Computed values

compound	system	method	remark	result
amorphous InGaZnO4 (cooled at 270 K/ps)	In atom (neighbours O at 2.09, 2.12, 2.14, 2.25, 2.31 and 2.40 Å; nearest metal Zn at 2.99 Å; 2.75 Å from the defect) at interstitial H (charge 0; as H on metal; nearest metals Zn at 1.7 Å, Zn at 1.9 Å, In at 2.7 Å, Ga at 2.9 Å and Ga at 3.1 Å)	LAK on r2SCAN geometries	a learned potential made the glass; the structure isn't a minimum in HSE06; this form is never the stable one in HSE06	net s spin on the atom (in its PAW sphere) -0.003 electrons; net p spin on the atom (in its PAW sphere) -0.003 electrons; net d spin on the atom (in its PAW sphere) -0.001 electrons
non-crystalline In–Ga–Zn oxide with [In]:[Ga]:[Zn] = 1:2:1	O atom (neighbours Ga at 1.83 Å (which has 5 O), In at 2.08 Å (5 O), In at 2.35 Å (5 O); 3.04 Å from the defect) at an O vacancy (charge +1; the missing O was bonded to 1 In and 2 Ga; nearest metals In at 1.7 Å, Ga at 2.0 Å, Ga at 2.0 Å, Ga at 3.6 Å and Ga at 3.8 Å)	LAK on r2SCAN geometries	a learned potential made the glass; this form is never the stable one in HSE06	net s spin on the atom (in its PAW sphere) 0.007 electrons; net p spin on the atom (in its PAW sphere) 0.045 electrons
a-In-Zn-O (cation ratio In:Zn = 1:2)	In atom (neighbours O at 2.08, 2.08, 2.10 and 2.36 Å; H at 1.96 and 2.10 Å; nearest metal Zn at 2.96 Å; 1.91 Å from the defect) at an O vacancy holding two H (charge +1; as two H on metals; the missing O was bonded to 1 In and 3 Zn; nearest metals Zn at 1.7 Å, In at 1.9 Å, Zn at 2.2 Å, Zn at 2.7 Å and In at 3.2 Å)	r²SCAN	a learned potential made the glass; this form is never the stable one in HSE06	net s spin on the atom (in its PAW sphere) -0.007 electrons; net p spin on the atom (in its PAW sphere) -0.003 electrons; net d spin on the atom (in its PAW sphere) 0.016 electrons
amorphous Ga2O3	Ga atom (neighbours O at 1.87, 1.88, 1.91 and 2.05 Å; nearest metal Ga at 2.75 Å; 1.94 Å from the defect) at an O vacancy holding one H (charge 0; as H on metal; the missing O was bonded to 3 Ga; nearest metals Ga at 1.8 Å, Ga at 1.9 Å, Ga at 2.1 Å, Ga at 3.1 Å and Ga at 3.3 Å)	HSE06 on r2SCAN geometries	a learned potential made the glass; this form is never the stable one in HSE06	net s spin on the atom (in its PAW sphere) 0.046 electrons; net p spin on the atom (in its PAW sphere) 0.047 electrons; net d spin on the atom (in its PAW sphere) 0.010 electrons
a-In-Ga-O (cation ratio In:Ga = 1:5)	O atom (neighbours Ga at 1.86 Å (which has 4 O), Ga at 1.89 Å (5 O), In at 2.15 Å (4 O); 5.02 Å from the defect) at an O vacancy holding one H (charge 0; as H on metal; the missing O was bonded to 3 Ga; nearest metals Ga at 1.7 Å, Ga at 1.9 Å, Ga at 2.2 Å, In at 3.1 Å and Ga at 3.4 Å)	HSE06 on r2SCAN geometries	a learned potential made the glass; this form is never the stable one in HSE06	net s spin on the atom (in its PAW sphere) 0.011 electrons; net p spin on the atom (in its PAW sphere) 0.064 electrons
a-Ga-Zn-O (cation ratio Ga:Zn = 1:2)	Zn atom (neighbours O at 1.82, 1.93 and 2.05 Å; nearest metal Zn at 2.51 Å; 2.3 Å from the defect) at an O vacancy (charge +1; the missing O was bonded to 1 Ga and 3 Zn; nearest metals Zn at 2.0 Å, Zn at 2.1 Å, Zn at 2.3 Å, Zn at 3.0 Å and Ga at 3.0 Å)	r²SCAN	a learned potential made the glass; this form is never the stable one in HSE06	net s spin on the atom (in its PAW sphere) 0.020 electrons; net p spin on the atom (in its PAW sphere) 0.037 electrons; net d spin on the atom (in its PAW sphere) 0.017 electrons
a-Ga-Zn-O (cation ratio Ga:Zn = 1:1)	Ga atom (neighbours O at 1.84, 1.87 and 1.98 Å; nearest metal Ga at 2.86 Å; 1.95 Å from the defect) with the most spin in its sphere at an O vacancy holding one H (charge 0; as H on metal; the missing O was bonded to 2 Ga and 1 Zn; nearest metals Ga at 1.6 Å, Ga at 2.0 Å, Zn at 2.2 Å, Ga at 3.3 Å and Ga at 3.5 Å)	r²SCAN	a learned potential made the glass; it may ionize in a larger cell; this form is never the stable one in HSE06	net s spin on the atom (in its PAW sphere) 0.183 electrons; net p spin on the atom (in its PAW sphere) 0.115 electrons; net d spin on the atom (in its PAW sphere) 0.001 electrons
amorphous In-Ga-Zn oxide (In:Ga:Zn = 1:3:2)	Ga atom (neighbours O at 1.82, 1.83 and 1.90 Å; H at 1.63 Å; nearest metal In at 3.04 Å; 1.63 Å from the defect) at an O vacancy holding one H (charge 0; as H on metal; the missing O was bonded to 2 In and 1 Ga; nearest metals In at 1.7 Å, In at 2.0 Å, Ga at 2.2 Å, Zn at 3.4 Å and Zn at 3.5 Å)	LAK on r2SCAN geometries	a learned potential made the glass; this form is never the stable one in HSE06	net s spin on the atom (in its PAW sphere) 0.009 electrons; net p spin on the atom (in its PAW sphere) 0.019 electrons; net d spin on the atom (in its PAW sphere) 0.005 electrons
non-crystalline In–Ga–Zn oxide with [In]:[Ga]:[Zn] = 3:2:1	In atom (neighbours O at 2.10, 2.11, 2.12, 2.14 and 2.23 Å; nearest metal Ga at 3.05 Å; 2.47 Å from the defect) at interstitial H (charge 0; as H on metal; nearest metals Ga at 1.9 Å, In at 2.4 Å, In at 2.5 Å, In at 2.6 Å and Ga at 2.9 Å)	r²SCAN	a learned potential made the glass; this form is never the stable one in HSE06	net s spin on the atom (in its PAW sphere) -0.005 electrons; net p spin on the atom (in its PAW sphere) -0.004 electrons; net d spin on the atom (in its PAW sphere) 0.001 electrons
amorphous In-Ga-Zn oxide (In:Ga:Zn = 1:3:6)	Ga atom (neighbours O at 1.83, 1.85 and 1.86 Å; nearest metal Zn at 2.88 Å; 1.85 Å from the defect) with the most spin in its sphere at an O vacancy (charge +1; the missing O was bonded to 1 In, 1 Ga and 2 Zn; nearest metals Ga at 1.9 Å, Zn at 2.0 Å, Zn at 2.3 Å, In at 2.8 Å and Ga at 3.5 Å)	r²SCAN	a learned potential made the glass; this form is never the stable one in HSE06	net s spin on the atom (in its PAW sphere) 0.052 electrons; net p spin on the atom (in its PAW sphere) 0.075 electrons; net d spin on the atom (in its PAW sphere) 0.013 electrons
non-crystalline In–Ga–Zn oxide with [In]:[Ga]:[Zn] = 2:1:3	H atom (neighbours Ga at 1.55 Å (which has 3 O), Zn at 1.98 Å (4 O); nearest O at 2.41 and 2.62 Å) at an O vacancy holding one H (charge 0; as H on metal; the missing O was bonded to 2 In, 1 Ga and 1 Zn; nearest metals In at 1.7 Å, In at 1.8 Å, Ga at 2.5 Å, Zn at 2.6 Å and Zn at 3.2 Å)	LAK on r2SCAN geometries	a learned potential made the glass; this form is never the stable one in HSE06	net s spin on the atom (in its PAW sphere) 0.009 electrons
non-crystalline In–Ga–Zn oxide with [In]:[Ga]:[Zn] = 1:1:2	In atom (neighbours O at 2.10, 2.14, 2.20, 2.26, 2.27 and 2.31 Å; nearest metal Zn at 3.28 Å; 4.74 Å from the defect) at an O vacancy (charge +1; the missing O was bonded to 1 In, 1 Ga and 2 Zn; nearest metals Ga at 1.7 Å, Zn at 2.2 Å, In at 2.4 Å, Zn at 2.9 Å and Ga at 3.2 Å)	LAK on r2SCAN geometries	a learned potential made the glass; this form is never the stable one in HSE06	net s spin on the atom (in its PAW sphere) 0.002 electrons; net p spin on the atom (in its PAW sphere) 0.002 electrons; net d spin on the atom (in its PAW sphere) 0.001 electrons